{"compound": "copper(I) chloride", "space_group": "P4/nmm", "method": "PBE+U", "energy relative to the rocksalt structure [meV/atom]": -81.19}
{"compound": "zinc blende lead selenide", "method": "rev-vdW-DF2", "energy relative to the rocksalt structure [meV/atom]": 266.9}
{"compound": "rhombohedral germanium selenide", "space_group": "R3m", "method": "MACE-MPA-0 (machine-learned potential)", "remark": "doubtful: it includes the strain energy of another functional's geometry", "energy relative to the rocksalt structure [meV/atom]": -0.88}
{"compound": "sodalite-type magnesium oxide", "method": "rigid-ion Morse (force field)", "energy relative to the rocksalt structure [meV/atom]": 260.7}
{"compound": "rock salt silver chloride", "space_group": "Fm-3m", "system": "input structure in space group P21/m", "method": "PBEsol", "energy relative to the rocksalt structure [meV/atom]": 0.23}
{"compound": "alpha-germanium telluride", "space_group": "R3m", "method": "PET-OMat-S (machine-learned potential)", "remark": "doubtful: it includes the strain energy of another functional's geometry", "energy relative to the rocksalt structure [meV/atom]": -21.71}
{"compound": "B2 silver bromide", "method": "PET-OMAD-S (machine-learned potential)", "energy relative to the rocksalt structure [meV/atom]": 188.0}
{"compound": "SnTe", "space_group": "F-43m", "method": "PBEsol", "energy relative to the rocksalt structure [meV/atom]": 356.9}
{"compound": "WC-type niobium nitride", "method": "PBE", "remark": "doubtful: it includes the strain energy of another functional's geometry", "energy relative to the rocksalt structure [meV/atom]": -176.3}
{"compound": "cadmium telluride", "method": "SCAN", "remark": "doubtful: it includes the strain energy of another functional's geometry", "energy relative to the rocksalt structure [meV/atom]": -171.1}
{"compound": "B1 iron(II) oxide", "system": "input structure in space group I4/mmm", "method": "PBE", "remark": "doubtful: it includes the strain energy of another functional's geometry", "energy relative to the rocksalt structure [meV/atom]": 0.02}
{"compound": "B2 lithium chloride", "method": "SevenNet-l3i5 (machine-learned potential)", "energy relative to the rocksalt structure [meV/atom]": 257.6}
{"compound": "zirconium nitride", "space_group": "P63/mmc", "system": "input structure in space group P-3m1", "method": "PET-OMat-S (machine-learned potential)", "energy relative to the rocksalt structure [meV/atom]": 46.39}
{"compound": "BaS", "space_group": "P63/mmc", "system": "started as NiAs type", "method": "PBEsol", "energy relative to the rocksalt structure [meV/atom]": 101.9}
{"compound": "cesium chloride", "space_group": "P63/mmc", "method": "SevenNet-l3i5 (machine-learned potential)", "energy relative to the rocksalt structure [meV/atom]": 53.17}
{"compound": "zinc blende zirconium carbide", "method": "PET-OMat-S (machine-learned potential)", "energy relative to the rocksalt structure [meV/atom]": 617.2}
{"compound": "wurtzite aluminum antimonide", "space_group": "P63mc", "system": "wurtzite input cell", "method": "PBE", "energy relative to the rocksalt structure [meV/atom]": -207.2}
{"compound": "lead sulfide", "space_group": "P63/mmc", "system": "wurtzite input cell", "method": "r2SCAN+rVV10", "energy relative to the rocksalt structure [meV/atom]": 155.9}
{"compound": "B2 cesium bromide", "method": "MACE-MPA-0+D3(BJ) (machine-learned potential)", "energy relative to the rocksalt structure [meV/atom]": 4.61}
{"compound": "zinc blende scandium nitride", "method": "r²SCAN", "remark": "doubtful: it includes the strain energy of another functional's geometry", "energy relative to the rocksalt structure [meV/atom]": 348.3}
{"compound": "CsCl-type indium monotelluride", "method": "PBE+D3(BJ)", "energy relative to the rocksalt structure [meV/atom]": 189.5}
{"compound": "yttrium nitride", "space_group": "P-6m2", "method": "PET-OMAD-S (machine-learned potential)", "energy relative to the rocksalt structure [meV/atom]": 474.2}
{"compound": "WC-type hafnium nitride", "method": "PBE", "remark": "doubtful: it includes the strain energy of another functional's geometry", "energy relative to the rocksalt structure [meV/atom]": 381.6}
{"compound": "rubidium bromide", "space_group": "P63/mmc", "method": "PBE", "energy relative to the rocksalt structure [meV/atom]": 40.91}
{"compound": "CsCl-type NaBr", "space_group": "Pm-3m", "method": "MACE-MPA-0 (machine-learned potential)", "energy relative to the rocksalt structure [meV/atom]": 151.4}
{"compound": "germanium monosulfide", "space_group": "F-43m", "method": "LDA (VWN)", "remark": "doubtful: it includes the strain energy of another functional's geometry", "energy relative to the rocksalt structure [meV/atom]": 392.7}
{"compound": "lutetium monotelluride", "space_group": "F-43m", "method": "PET-OMat-S (machine-learned potential)", "energy relative to the rocksalt structure [meV/atom]": 405.9}
{"compound": "scandium arsenide", "space_group": "F-43m", "method": "PBE", "remark": "doubtful: it includes the strain energy of another functional's geometry", "energy relative to the rocksalt structure [meV/atom]": 496.6}
{"compound": "sodium iodide", "space_group": "P63/mmc", "method": "PBE+D3(BJ)", "energy relative to the rocksalt structure [meV/atom]": 84.42}
{"compound": "lanthanum arsenide", "space_group": "P63/mmc", "system": "wurtzite input cell", "method": "LDA", "remark": "doubtful: it includes the strain energy of another functional's geometry", "energy relative to the rocksalt structure [meV/atom]": 294.3}
{"compound": "strontium oxide", "space_group": "P63/mmc", "system": "input structure in space group P63/mmc", "method": "PBEsol", "energy relative to the rocksalt structure [meV/atom]": 73.66}
{"compound": "VSe", "space_group": "P63/mmc", "method": "PET-OMat-S (machine-learned potential)", "energy relative to the rocksalt structure [meV/atom]": -217.2}